Simulation summary

[r2SCAN meta-GGA] MoRuGe [P-6m2, No. 187]: average DOS within approximately ±0.2 eV of the Fermi level = 0.361 states/eV per atom, Fermi velocity averaged over the Fermi surface = 5.336 10⁵ m/s
[DFT-LDA] WTiO4 [P21212, No. 18], (100)-oriented surface, 4.6 Å film: ionisation energy = 5.83 eV
[rev-vdW-DF2] BiSbTe [Pnma], Sn substituting for Sb, 1 in 8: ΔE_sub = 0.27 eV
[DFT (PBEsol)] K2PuCl6 [C2/m, No. 12], (110)-oriented surface, 11.7 Å film (remark: doubtful: the cells may differ in a second way, such as a distortion that only some of them made, so their differences needn't come from the stated change): ionisation energy = 5.94 eV